Computed values

a cubic platinum(3 0 1) slab [Fm-3m] (stepped surface with (100) terraces, unreconstructed) was studied in GGA-PBEsol (remark: not checked against measurements), where its specific surface energy equals 2.32 J/m². As measured, Pt (Fm-3m) has a mean surface energy of 2.28 J/m² (polycrystal).
a shorted metal-ferroelectric-metal structure of Pca2_1 HfO2(001) with Cr(110) as top and bottom electrodes (8 cation planes thick, bcc Cr strained to fit the film, abrupt single-domain model, polarization counted from cubic fluorite, at the interface that the polarization points toward) was studied in r²SCAN+rVV10 (remark: not checked against measurements; the electrode is strained by up to 5.4%), where its number of contacts per unit area between film O and electrode Cr atoms equals 15.3 per nm², its minimum distance between O in the film and Cr in the electrode equals 1.97 Å, its mean contact distance between the film's oxygen and the electrode's chromium atoms equals 2.11 Å, its number of contacts per unit area between film Hf and electrode Cr atoms equals 30.6 per nm², its minimum distance between Hf in the film and Cr in the electrode equals 2.64 Å and its mean contact distance between the film's hafnium and the electrode's chromium atoms equals 3.04 Å.
Within r²SCAN on HSE06 geometries, Al on Ga's site next to Be on Ga's site in beta-Ga2O3 [C2/m] (charge +1, spin 1, on the Ga site with 4 O at a mean 1.84 Å and the Ga site with 6 O at a mean 2.00 Å, about C1 symmetry, nucleus: Ga with 4 O at 1.81 to 1.93 Å, 3.37 Å from the atom with the most spin) (remark: the isotropic part lacks core polarization; in a test radical the isotropic part was over 25% off the all-electron value) is found to have an A_iso(⁶⁹Ga) of -33.7 MHz and a ⁶⁹Ga anisotropic hyperfine parameter b (A∥ = a + 2b) of -0.63 MHz.
Ga at the Cu(111)/TaN(0001) coincidence interface with Ta-terminated WC-type TaN (1 solute per 0.66 nm², 4:3 surface unit cell match, twist angle 30°, TaN strain -0.6% and -0.6%) was studied in r²SCAN (remark: this method missed its lab check; an idealized interface, with no sites tried inside the TaN; the host has moments that may be an artifact; the conductor would break within itself first), where its effect of solute on work of separation, per solute atom, Rice-Wang (positive = cohesion-enhancing, negative = embrittling), Cu-side fracture surface carrying the solute equals -0.24 eV and its segregation-induced change in ideal work of fracture per unit area, solute ending up on the Cu fracture surface equals -0.06 J/m².
Within r²SCAN, a Ga atom (with a share of the trapped electrons; neighbours O at 1.84, 1.90 and 2.18 Å; H at 1.84 Å; nearest metal Ga at 2.38 Å; 1.49 Å from the defect) at an O vacancy holding one H (charge -1; as H on metal; the missing O was bonded to 2 Ga and 1 Zn; nearest metals Ga at 1.5 Å, Ga at 1.7 Å, Zn at 2.3 Å, Ga at 3.2 Å and Ga at 3.3 Å) in amorphous oxide with a metal composition of In:Ga:Zn = 1:3:2 (remark: a learned potential made the glass; metals trap two of the electrons, and in HSE06 such forms are almost never as stable as charge +1) is found to have a defect-induced increase in the s-electron population of the atom's sphere of 0.06.
Within ωB97M-V//r²SCAN+rVV10, the reaction O-H* + Cu(hfac)(vtms) → O-Cu(vtms)* + Hhfac (first ligand exchange; vtms = vinyltrimethylsilane) on hydroxylated m-HfO2(-111) (2.3 terminal OH nm⁻², 2.3 bridging OH nm⁻²) (cell cross-section 1.31 nm² parallel to the surface) (remark: r2SCAN+rVV10 missed its lab check on barriers; a higher saddle may lie on the way; a lower path may exist) is found to have a transition-state energy relative to the separated reactants of -0.23 eV and an Ea,rev (from adsorbed products) of 0.00 eV.
Tungsten substituting for zinc in orthorhombic ordered Mg0.5Zn0.5O [Pmc21] (atomically ordered alloy) was studied in r²SCAN with HSE06 band edges (remark: an unsure finite-size correction), where its zero-phonon line (ZPL) for hole capture at q = +2 equals 1.96 eV, its Franck-Condon shift dFC for capture of a hole by a center of charge +2 equals 1.08 eV, its average phonon energy for hole capture in charge state +2 equals 73 meV, its Huang–Rhys factor S (lower bound, hole capture, q = +2) equals 14.8, its classical barrier ΔEb for non-radiative hole capture in the +2 charge state equals 0.18 eV and its emission linewidth at 300 K for hole capture by the +2 charge state equals 0.70 eV.
Within r²SCAN, an In atom (bonded to 6 O at 2.13 to 2.32 Å) in amorphous InGaO_x (In/Ga = 2/1) (melt-quench model no. 6, without defects) (remark: such values missed their lab check, which had only other elements; a learned potential made the glass) is found to have a ¹¹⁵In quadrupolar coupling constant C_Q of -169 MHz and an electric field gradient asymmetry parameter of 0.53.
Ga impurity in cubic hafnium carbide [Fm-3m] (chemical-potential range limited by precipitation of the pure elements or by vacancies forming spontaneously, without other compounds as competing phases) was studied in optB86b-vdW on r²SCAN geometries (remark: the same calculation in r2SCAN missed its lab check), where its equilibrium activation energy Q for diffusion via C vacancies in the Hf-rich limit, measured from its lowest-energy site equals 3.22 eV and its C-rich equilibrium activation enthalpy of diffusion via V_C, with its most stable site as the zero of energy equals 4.65 eV.
H interstitial near the Al2O3–Si(001) interface (lower Si(001)/a-Al2O3 interface 2, 0.8 Å into the Al2O3, coordinated to 1 O at q = +1, to 1 Si at q = -1) was studied in TASK (remark: one site in one model; one charge is only metastable; the defect moves or rebonds away from this site; its depth differs with its charge; the same calculation in HSE06 missed its lab check), where its ε(0/-1) − E_VBM, Si equals -1.45 eV.
An ordered monolayer of the carboxylic acid C8H8O2 (R-COOH → RCOO* + ½ H2, R = benzyl) on bare Ir(111) (3.93 molecules per nm², 2 per cell) was studied in optB88-vdW on rev-vdW-DF2 geometries (remark: not checked against measurements; noisy by about 0.05 eV), where its work function of the bare surface equals 5.77 eV.
Within r²SCAN, the Co_Cu–S_Cu defect pair in cubic copper [Fm-3m] (3.59 Å pair in a 108-site cell, parent sites 3.57 Å apart, 4 host atoms common to both first shells) (remark: a lower filling of the d orbitals may be missing) is found to have a magnetic moment on the Co atom of 1.89 μB and a magnetic moment on the S atom of 0.00 μB.
B on Mg's site next to Sc on Mg's site in MgO [Fm-3m] (charge +1, spin 1/2, about Cs symmetry) was studied in HSE, where its combined contribution of all boron atoms to the net spin magnetisation equals 0.66 electrons, its combined contribution of all magnesium atoms to the net spin magnetisation equals 0.05 electrons, its combined contribution of all oxygen atoms to the net spin magnetisation equals 0.29 electrons and its combined contribution of all scandium atoms to the net spin magnetisation equals 0.00 electrons.
Within r²SCAN, an O atom (bonded to 3 In; 3.77 Å from the defect) at an O vacancy holding one H (charge +1; as H on metal; the missing O was bonded to 3 In and 1 Ga; nearest metals In at 2.1 Å, In at 2.1 Å, Ga at 2.4 Å, In at 2.6 Å and In at 3.6 Å) in amorphous InGaO_x (In/Ga = 3/1) (remark: such values missed their lab check; a learned potential made the glass) is found to have a ¹⁷O quadrupole coupling constant (C_Q) of 4.55 MHz and an electric field gradient asymmetry parameter of 0.59.
Within HSE, a gallium vacancy complexed with nitrogen substituting for phosphorus in gallium phosphide (charge -1, spin 1, about C3v symmetry, nucleus: P with 4 Ga at 2.36 to 2.37 Å, 3.92 Å from the atom with the most spin, mean of 3 alike) (remark: the isotropic part lacks core polarization) is found to have a ³¹P HFC Axx (principal value of smallest magnitude) of 4.65 MHz, a ³¹P A-tensor principal component of second-largest magnitude of 4.89 MHz and a ³¹P HFC Azz (principal value of largest magnitude) of 23.2 MHz.
Within HSE06 on r²SCAN+rVV10 geometries, tetragonal (P42/nmc) ZrO2 (clamped to the polar phase's (101) plane at +3% biaxial strain, in its own lowest orientation) (remark: not checked against measurements; the tetragonal cell is distorted, and is tetragonal only on average) is found to have an energy of the highest filled state with respect to the polar Pca2_1 film's, with the anions as the alignment reference of -0.21 eV and an anion-aligned conduction band edge, with the polar Pca21 film's conduction band edge as zero of 0.10 eV.
polar orthorhombic (Pca21) ZrO2 with Ga on 9.38% of the cation sites and V on 9.38% of the cation sites (stress-free, one quasi-random Zr26Ga3V3O64 cell) was studied in r²SCAN+rVV10 (remark: the polar phase is strongly distorted), where its effective coordination number of O equals 2.9 and its mean bond length of oxygen atoms equals 2.058 Å.
gaseous TiEtCl2 (name: dichloro(ethyl)titanium) was studied in binary-encounter-Bethe (BEB) theory on Hartree-Fock orbitals with an ωB97M-V threshold (remark: not checked against measurements), where its 8 eV total electron ionisation (EI) cross-section equals 0.00326 Å², its 10 eV total electron ionisation (EI) cross-section equals 0.129 Å² and its 12 eV total electron ionisation (EI) cross-section equals 0.415 Å².
Within r²SCAN+rVV10, an isolated Ag adatom on Mo(110) under 3% biaxial tensile strain (remark: this method missed its lab check on metal adatoms) is found to have an atomic adsorption energy with respect to the isolated atom (negative means binding) of -3.066 eV.
The band of the antisymmetric C-H stretch of CH3 bonded to Si (6 modes per cell) at the reacting site after the step O-H* + SiMe3(NMe2) → O-SiMe3* + HNMe2 on Ge(100)-2×1 saturated with one OH and one H per dimer (OH groups aligned on one side of the row) (cell covering 1.3 square nanometres) was studied in GGA-PBEsol (remark: not checked against measurements; the product may have lower forms), where its IIR per cell (E ⊥ surface) equals 8.8 km/mol.
Vacancy-mediated migration of lanthanum in hexagonal tantalum nitride [P-6m2] (substitutional on the Ta site, paired with V_Ta) was studied in optB86b-vdW on r²SCAN geometries (remark: the same calculation in r2SCAN missed its lab check; may not be converged with the cell's size; a structure wasn't relaxed in its final electronic state), where its activation energy of diffusion at a fixed vacancy concentration equals 2.36 eV.
Sb interstitial in amorphous SiBCN with an H content of 8% (q = +1, average of the lowest-energy sites of the cells) was studied in r²SCAN (remark: the glass is a bond-switching model; the guest binds to a flaw of the glass in some cells; charge or spin leaves the guest in some cells), where its Bader charge of Sb equals 0.97 e and its total magnetisation equals 0.7 μB.
Within ωB97M-V//ωB97X-D3(BJ) (ωB97X-V for some structures), the gas-phase ligand exchange RuCl4 + Al(C2H5)3 → Ru(C2H5)Cl3 + Al(C2H5)2Cl (remark: not checked against measurements; a ground state's spin is unsure; part of the path wasn't followed, so the barrier may be higher) is found to have a ΔH‡(298 K) from separated reactants on the singlet surface of -36.1 kJ mol⁻¹.
Within r²SCAN, baddeleyite-type (P21/c) Hf0.5Zr0.5O2 with Sr substituting 3.12% of the cations, dopant-compensating vacancies on 1.56% of the O sites and additional uncompensated vacancies on 3.12% of the O sites (cell and ions relaxed to zero stress, single Zr16Hf15SrO61 SQS cell) (remark: not checked against measurements) is found to have a computed E_gap (counting any defect levels) of 1.09 eV.